DFT results

PtS₂ (#164), 2D form, 4 ML; PBE+D3(BJ); E_vac − E_VBM 5.30 eV